Simulation summary

an isolated pair of neutral K and Zn atoms, lowest electronic state found, spin-unrestricted
functional: scalar-relativistic r2SCAN
⟨S²⟩ value at R = 0.5 Å: 3.75
⟨S²⟩ value at R = 0.6 Å: 0.77
⟨S²⟩ value at R = 0.7 Å: 0.76
⟨S²⟩ value at R = 0.8 Å: 0.76
⟨S²⟩ value at R = 0.9 Å: 0.76
⟨S²⟩ value at R = 1 Å: 0.76

oxidative attack by H2O2 on the Si–H bond of SiH3-H in water, 3 further explicit waters, etchant at 1 mol/L, one-step oxidation
functional: LC-ωPBE-D3(BJ)/SMD//B3LYP-D4
remark: this method missed its lab check
Gibbs free energy of the reactant complex relative to the separated reactants at 25 °C: 24.6 kJ/mol
Gibbs free energy of the transition state (Si–O and H–O formation, Si–H and O–O cleavage) relative to the separated reactants at 25 °C: 159.8 kJ/mol
G(product complex) − G(separated reactants) at 25 °C: -401.7 kJ/mol

the gas-phase reaction GeF3Cl → GeF2Cl + F
functional: a collision-limit estimate on PBE0-D3(BJ)
remark: not checked against measurements
log10 of the upper-bound first-order rate constant (s⁻¹) in the high-pressure limit at 200 °C: -36.4
log10 of the upper-bound first-order rate constant (s⁻¹) in the high-pressure limit at 300 °C: -27.0
log10 of the upper-bound first-order rate constant (s⁻¹) in the high-pressure limit at 400 °C: -20.3

pair of neutral F and Pt atoms in vacuum, lowest electronic state found, classical scattering by the repulsive part of the potential, F striking Pt at rest, by laboratory energy
functional: scalar-relativistic r2SCAN
remark: not checked against measurements
nuclear stopping cross-section ε_n at an incident energy of 110 eV: 54.9 eV Å²
nuclear stopping cross-section ε_n at an incident energy of 329 eV: 102 eV Å²
nuclear stopping cross-section ε_n at an incident energy of 1097 eV: 180 eV Å²
nuclear stopping cross-section ε_n at an incident energy of 3292 eV: 268 eV Å²

interstitial Cl in amorphous Ga-Zn oxide (Ga:Zn = 5:1), at a site where it rests at charge -1 as a chloride ion, with Cl bonded to Ga at 2.38 Å, Ga at 2.44 Å, Zn at 2.82 Å, Fermi level at the conduction band minimum, against ½Cl2
functional: HSE06
remark: a learned potential made the glass; not checked against measurements; one site in one model
energy of formation for charge state -1: -1.33 eV

amorphous In-Ga mixed oxide with a molar In-to-Ga ratio of 3:1, Ga atom (bonded to 4 O; 3.07 Å from the defect) at interstitial H (charge -1; as H on metal; nearest metals Ga at 1.5 Å, Ga at 3.0 Å, In at 3.0 Å, Ga at 3.1 Å and Ga at 3.2 Å)
functional: HSE06 on r2SCAN geometries
remark: such values missed their lab check; a learned potential made the glass; usually not the lowest form at this charge
C_Q(⁷¹Ga): 25.2 MHz

amorphous Si3N4 with 4.3 NH2 and 4.3 NH per nm², Mo(CO)6 adsorbed on a full inhibitor layer of 2,2,6,6-tetramethyl-3,5-heptanedione (enol) (bound by Hthd + NH2* → C11H19O2* + NH3; 1.7 per nm²), 1.16 nm² cell
functional: optB88-vdW//r2SCAN+rVV10
remark: not checked against measurements; one patch of a glass that a learned potential made; the slab has a lower form
adsorption energy for molecular (undissociated) adsorption, negative if favorable: -0.59 eV

intermediate of the gas-phase ligand exchange Rh(hfac)(CO)2 + AlH3 → RhH(CO)2 + AlH2(hfac), singlet, with both the old and the new bonds; hfac: hexafluoroacetylacetonate
functional: ωB97X-D3(BJ)
entropy relative to the separated reactants at 298 K and 1 bar: -138.0 J/(mol K)
Rh–Al bond length (additional bond between the reactants): 2.56 angstrom
Mayer bond index of the additional Rh–Al bond joining the two reactants: 0.45
Hirshfeld fragment charge (first reactant): 0.11 e

CoAl (space group Pm-3m), F trapped at a vacancy of Al, F next to 4 Al and 1 Co, one Co atom moved from its own site to a site of Al
functional: r2SCAN
remark: run without spin, though r2SCAN would give the crystal moments; rough, from a coarse k-mesh
relaxation volume: 1.0 Å^3

the gas-phase ion-pair formation e⁻ + Hf(NMe2)2(OMe) → Hf(NMe2)(OMe)⁺ + NMe2⁻ + e⁻
functional: PBE0-D3(BJ)//ωB97X-D3(BJ)
remark: not checked against measurements
reaction threshold energy from thermochemistry at 0 K: 9.09 eV

interstitial B at the Σ11 (113)[1-10] symmetric tilt grain boundary in fluorite CoSi2, one solute atom per 0.94 nm²
functional: PBEsol
remark: not checked against measurements; the fracture surfaces are metastable
Δ(2γ_int) per solute atom in the Rice-Wang model, solute at its most stable site on either fracture surface (negative = embrittling): -0.36 eV

Sb replacing one Ni atom at a depth of 4.4 Å in Ni-terminated δ-Ni2Si(100), axes b < a < c
functional: BEEF-vdW on rescaled rev-vdW-DF2 geometries
remark: the same calculation in rev-vdW-DF2 missed its lab check on pure metals; the clean slab may be magnetic; run without spin, though it may be magnetic
ΔE for host + SbH3(g) → host with Sb replacing one Ni + 3/2 H2(g) + Ni(s, ferromagnetic): 2.34 eV